BePtSe3 (space group C2/m) by r²SCAN+rVV10 → calculated direct gap Eg^dir 1.14 eV